Calculations on a C atom (in C3H7ClSi; bonded to 3 H and C) of reacted Si(nPr)Cl3 (split into C3H7ClSi (on Co) and 2 × Cl (on Co)) on clean Co(0001) (adsorbate coverage of 1.19 per nm²) with PBEsol ΔSCF on r2SCAN+rVV10 geometries (remark: not checked against measurements; other products may be lower; the hole is probably overscreened in this small cell; a charge-transfer final state, so the main line may lie higher) yield a core-level C 1s binding-energy shift (relative to C bonded to 3 H and C in gaseous Si(nPr)Cl3, after adding the adsorbate-free surface's work function) of -0.46 eV.

With r2SCAN+rVV10 + SOC, we obtain for a complex of substitutional Sn_B and a neighboring H adatom in an isolated h-BN monolayer (remark: the conduction band edge is a weakly bound state; such values missed their lab check) a (0/-) acceptor level below the conduction band of 0.90 eV.

With LAK on r2SCAN geometries, we obtain for a Ga atom (bonded to 4 O; 3.93 Å from the defect) at interstitial H (charge -1; as H on metal; nearest metals Zn at 1.7 Å, Zn at 1.7 Å, Ga at 2.8 Å, Zn at 3.4 Å and Ga at 3.5 Å) in amorphous InGaZnO₄ (a-InGaZnO₄) (remark: such values missed their lab check; a learned potential made the glass; usually not the lowest form at this charge; includes a lasting rearrangement of the glass) a NQCC C_Q for Ga-71 of -14.4 MHz.

Calculations on the Σ21 (111) twist grain boundary in fcc Au with r2SCAN yield a maximum interstitial hole radius (hole center to nearest nucleus) of 2.13 angstrom.

Calculations on Be on Si's site in 3C-SiC (F-43m) (charge -1, 1 unpaired electron) with r2SCAN yield a Be–C interatomic distance (3 closest C neighbours) of 1.83 angstrom, a Be–C bond-stretching force constant (3 nearest C neighbours) of 4.4 eV/Å², a d(Be–C) for the 4th nearest C atom of 2.27 angstrom and a bond-stretching force constant k between Be and its 4th closest C atom of -1.4 eV/Å².

Calculations on the band of the O-H stretch of weakly hydrogen-bonded OH bonded to Hf (one mode per cell) at the reacting site after the step Mo(CO)6 → Mo(CO)5* + CO on hydroxylated monoclinic HfO2(-111), with 2.3 terminal OH and 2.3 bridging OH per nm² (1.3 nm² cell) with PBEsol (remark: the product may have lower forms) yield an average length of the bonds undergoing the stretching vibration of 0.973 angstrom.

With harmonic transition-state theory on r2SCAN+rVV10//rev-vdW-DF2, we obtain for the reaction CNH* → CN* + H* on Ni/Si-terminated NiSi(010) (axes b < a < c) (remark: the same calculation in rev-vdW-DF2 missed its lab check on barriers) a log10 of the rate constant of the forward reaction in s⁻¹ at 200 °C of 5.0, a log10 of the rate constant of the forward reaction in s⁻¹ at 300 °C of 6.4, a log10 of the rate constant of the forward reaction in s⁻¹ at 400 °C of 7.4 and a log10 of the reverse reaction rate per site in s⁻¹ at unit coverages and 300 °C of 3.1.

Calculations on the breakup of the free negative ion GeCl₂I⁻ into GeCl₂⁻ and I fragments with ωB97M-V//ωB97X-D3(BJ) (remark: not checked against measurements) yield a dissociation energy (T = 0 K) of 3.08 eV.

Calculations on interstitial hydrogen in amorphous indium gallium zinc oxide (In:Ga:Zn = 2:1:1) (171-atom cell, configuration 2) with HSE06 + transition-state theory with r2SCAN prefactors (remark: a learned potential made the glass; the activation energy is too high, to judge by measurements) yield an activation energy for defect diffusion (charge +1, 100–400 °C) of 1.17 eV and a base-10 logarithm of the diffusivity prefactor D0 in cm²/s in the +1 charge state, 100–400 °C of -1.7.

Calculations on the reaction O-H* + AlMe3 → O-AlMe2* + CH4 (AlMe3 = trimethylaluminium) on amorphous Al2O3 with 7.2 OH per nm² (1.11 nm² cell, gas at 10 Pa) with transition-state theory on HSE06-D3(BJ)//r2SCAN+rVV10 (remark: r2SCAN+rVV10 missed its lab check on sticking probabilities; a lower path may exist; includes a surface proton's move; one patch of a glass that a learned potential made; the slab has a lower form) yield a log10 of the site-normalized net reaction rate in s⁻¹ at 150 °C, with competing channels neglected of 4.5, a log10 of the site-normalized net reaction rate in s⁻¹ at 250 °C, with competing channels neglected of 4.4, a log10 of the site-normalized net reaction rate in s⁻¹ at 350 °C, with competing channels neglected of 4.4 and a log10 of the site-normalized net reaction rate in s⁻¹ at 450 °C, with competing channels neglected of 4.4.

Calculations on a neutral Ga atom on In's site in mixed-dimer (2×4) reconstruction of clean InP(001) (cell cross-section 2.77 nm² parallel to the surface) with r2SCAN+rVV10 (remark: this method missed its lab check) yield a ΔE_seg(L6→L1, the top layer), negative for favourable segregation of 0.33 eV, a segregation energy from the sixth atomic layer to the second atomic layer (a fourfold site next to one cation) (negative if favourable) of 0.17 eV, a segregation energy from the sixth atomic layer to the second atomic layer (a fourfold site next to two cations) (negative if favourable) of 0.23 eV, a segregation energy from the sixth atomic layer to the second atomic layer (a threefold site next to one cation) (negative if favourable) of 0.20 eV and an E_seg(6→4), negative = favourable of -0.07 eV.

Calculations on the reaction HfCl4 → HfCl3* + Cl* at a full inhibitor layer of acetylacetone (enol) (bound by Hacac + OH* → C5H7O2* + H2O; 2.8 per nm²) on wurtzite CoO(0001) with 5.7 bridging OH per nm² (a model of cobalt's native oxide) (1.40 nm² cell) with rev-vdW-DF2//r2SCAN+rVV10 (remark: not checked against measurements; an unconfirmed saddle; this method nearly closes the oxide's gap) yield an apparent barrier (transition state vs. separated reactants) of -2.21 eV and an ETS(inhibited) − ETS(uninhibited), each at its best site of 0.14 eV.

With r2SCAN+rVV10, we obtain for one Kr atom in amorphous SiOCN with 11 at.% H (Si₄₀O₄₀N₁₈C₁₀H₁₄ model) (migration bottleneck in a single cell, within a ring of 9 Si, 2 C, 4 N and 3 O, nearest atom of the unperturbed glass 1.82 Å from the center, Kr–H the shortest contact at 2.44 Å) (remark: not checked against measurements; the glass is a bond-switching model) an energy barrier for permeation from the gas phase to the highest saddle point on the most favourable path through the glass of 1.72 eV, an overall diffusion barrier along the optimal minimum-energy path (MEP) through the glass, referenced to the lowest-energy site of 2.07 eV and a zero-point vibrational energy correction to the permeation barrier height of 0.02 eV.

Calculations on HfO₂ in the polar orthorhombic Pca2_1 structure with La replacing 12.5% and Ge replacing 6.25% of the cations, charge-balanced by vacancies on 3.12% of the O sites (no applied stress, one SQS realization with cell contents Hf₂₆La₄Ge₂O₆₂) with PBEsol (remark: not checked against measurements; the polar phase is strongly distorted; uncertain, as one strain is very soft) yield a polycrystalline bulk modulus in the Hill approximation of 169 GPa and a Hill shear modulus, GH of 49 GPa.

With RPBE//r2SCAN+rVV10, we obtain for the reaction Co* + 2 Cl* + CH4(g) → CoCl(CH3)(g) + HCl(g) at the added Co atom (originally bonded to 4 Cl) on CoCl₂(101̄4) with a single extra CoCl₂ formula unit (simulation cell with a 1.49 nm² cross-section parallel to the surface) (remark: r2SCAN+rVV10 missed its lab check on which materials etch; its electronic state is in doubt) an energy change of the overall reaction per etched atom of 2.20 eV.

With scalar-relativistic Hartree-Fock, we obtain for an isolated pair of neutral Be and F atoms (lowest electronic state found, relative to the separate atoms) (remark: not checked against measurements) an interatomic potential energy U(r) at r = 0.25 Å of 569.6 eV, an interatomic potential energy U(r) at r = 0.3 Å of 382.6 eV, an interatomic potential energy U(r) at r = 0.35 Å of 271.5 eV, an interatomic potential energy U(r) at r = 0.4 Å of 202.5 eV, an interatomic potential energy U(r) at r = 0.45 Å of 157.7 eV and an interatomic potential energy U(r) at r = 0.5 Å of 123.9 eV.

With r2SCAN+rVV10, we obtain for an antiparallel bilayer of HfSe2 in AbC AcB stacking (under a vertical pressure of 1 GPa, sites lettered from the bottom, anions in capitals) (remark: not checked against measurements) a theoretical energy band gap of 0.87 eV.

Calculations on wurtzite AlN with Er on 33.3% of the cation sites (stress-free, one quasi-random Al32Er16N48 cell, single domain) with HSE06 (remark: not checked against measurements) yield a piezoelectric tensor component e33 of 2.08 C/m², a piezoelectric tensor component e31 of -0.76 C/m², a piezoelectric tensor component e15 of -0.36 C/m² and an effective thin-film piezoelectric coefficient e31,f of -1.88 C/m².

With ωB97X-D3(BJ), we obtain for the gas-phase reaction WCl5 + cyclo[CH2SiH2CH2SiH2] → W(CH2SiH2CH2SiH2Cl)Cl4 (second reactant: a molecular model of a carbosilane ring of two Si; surface modeled: a low-k organosilicate) a length of the reacting W–Cl bond in the first reactant of 2.30 angstrom, a Mayer bond order of the first reactant's reacting tungsten–chlorine bond of 1.10, a first reactant's Hirshfeld charge on tungsten of 0.51 e, a second reactant's reacting Si–C bond length of 1.89 angstrom, a Mayer's bond order for the reacting silicon-carbon bond in the second-listed reactant of 1.03 and a q_Hirshfeld(Si) at the reaction site in reactant 2 of 0.34 e.

With RPBE-D3//r2SCAN+rVV10, we obtain for GaMe3 adsorbed on β-Si3N4(0001) with 6.0 F and 6.0 NH per nm² (adsorbed without dissociation, 0.67/nm²) (remark: not checked against measurements) an energy of adsorption, negative when adsorption is favorable of -0.46 eV.

With PBEsol, we obtain for the anatase polymorph of GeO₂ (zero applied stress) (remark: the same calculation in r2SCAN+rVV10 missed its lab check) an energy difference ΔE relative to the rutile structure of 216.1 meV per formula unit.

With harmonic transition-state theory on optB88-vdW//rev-vdW-DF2, we obtain for the reaction Ru(cymene)* → Ru(cyclo[C(CH(CH3)2)CHCHC(CH2)CHCH])* + H* on Ru(0001) (cymene: p-cymene) (remark: the same calculation in rev-vdW-DF2 missed its lab check on barriers) a log10 of the rate constant of the forward reaction in s⁻¹ at 200 °C of 3.8, a log10 of the rate constant of the forward reaction in s⁻¹ at 300 °C of 5.3, a log10 of the rate constant of the forward reaction in s⁻¹ at 400 °C of 6.5 and a log10 of the reverse reaction rate per site in s⁻¹ at unit coverages and 300 °C of 2.6.

Calculations on the gas-phase dissociative electron attachment e⁻ + Si(SiCl3)Cl → SiCl⁻ + SiCl3 with r2SCAN-D4//ωB97X-D3(BJ) (remark: not checked against measurements) yield a thermochemical threshold at 0 K of 0.98 eV.

Calculations on the BHCl adsorbate on W(110) with optB88-vdW//rev-vdW-DF2 (remark: the same calculation in rev-vdW-DF2 missed its lab check) yield an energy of formation from BH₃(g), HCl(g) and H₂(g) of -2.99 eV.

Calculations on H interstitial in amorphous In-Zn-O (In:Zn = 1:1) (mean of the values at the individual sites) with HSE06 (remark: a learned potential made the glass; not checked against measurements; only 6 of 28 sites gave a value; in r2SCAN it would probably ionise first at some sites; a larger cell would probably lower r2SCAN's barrier at most sites) yield a smallest single-jump barrier for metal-bonded H to form a hydroxyl group, charge state -1 of 0.89 eV.

Calculations on the gas-phase reaction Hf(CH3O)3Cp + HOSiH2OSiH2OH → Hf(OSiH2OSiH2OH)(CH3O)2Cp + CH3OH (path: direct proton transfer from the second OH; second reactant: a molecular model of a pair of neighbouring silanols; surface modeled: silica) with ωB97M-V//ωB97X-D3(BJ) (remark: not checked against measurements; the saddle lies below the separated products) yield a singlet TS enthalpy relative to isolated reactants (T = 298 K) of -61.0 kJ mol⁻¹.

With PBEsol, we obtain for diffusion of interstitial He in rocksalt titanium mononitride (path: the lowest for long-range travel) (remark: not checked against measurements) a migration energy ΔEm of 0.80 eV, a volume of migration, defined as +∂Em/∂p of 2.1 Å3, a lowest slope of migration energy vs. tensile biaxial strain in the (001) plane among hop orientations of -233 meV/%, a maximum ∂Em/∂ε_biax over orientations, (001) plane, tensile strain positive of 24 meV/%, a lowest (signed) strain coefficient of the migration energy among orientations, under uniaxial tension along [100] of -97 meV/% and a maximum strain derivative of the migration barrier over orientations, uniaxial stress along [100] (tensile strain positive) of 117 meV/%.

Calculations on SiH(NH₂)₂ → Si(NH₂)₂ + H (gas phase) with B2GP-PLYP-D3(BJ)//ωB97X-D3(BJ) (remark: not checked against measurements) yield a bond dissociation energy at 0 K of 1.69 eV.

Calculations on Ru(CO)2 adsorbed on Ru/Si-terminated CsCl-type RuSi(110) with rev-vdW-DF2 (remark: this method missed its lab check) yield a reaction energy to form it from solid ruthenium and gaseous CH₄, H₂O and H₂ of 3.13 eV.

Calculations on an isolated pair of neutral Ne and Sn atoms (lowest electronic state found, spin-unrestricted) with scalar-relativistic r2SCAN yield an expectation value of the total spin-squared operator S² at r = 0.2 Å of 0.00, an expectation value of the total spin-squared operator S² at r = 0.25 Å of 0.00, an expectation value of the total spin-squared operator S² at r = 0.3 Å of 0.00, an expectation value of the total spin-squared operator S² at r = 0.35 Å of 0.00, an expectation value of the total spin-squared operator S² at r = 0.4 Å of 0.00 and an expectation value of the total spin-squared operator S² at r = 0.45 Å of 0.00.

Calculations on the aqueous cleavage of the Sn-O bond of Sn(CH3)(OH)2-OSn(OH)2CH3 (a cluster model of a tin-oxo resist) by OH⁻ (3 further explicit waters, etchant at 1 mol/L, hydrolysis) with PBE0-D3(BJ)/SMD//B3LYP-D4 (remark: this method missed its lab check; includes the metal's uptake of water; the metal may hold too few waters; forms with a further bridge, which can be much lower, were left out) yield a ΔGRC relative to isolated reactants (T = 25 °C) of -45.2 kJ mol⁻¹ and a Gibbs free energy of the product complex relative to the separated reactants at 25 °C of -29.6 kJ mol⁻¹.

Calculations on O_S in free-standing puckered monolayer SnS with r2SCAN+rVV10 (remark: depends on the cell's size; a lower bound, as the guest's own compounds aren't counted; not checked against measurements) yield a formation energy in charge state 0, Sn-rich conditions, with O in equilibrium with O₂ gas of -2.20 eV and a formation energy in charge state 0, S-rich conditions, with O in equilibrium with O₂ gas of -1.43 eV.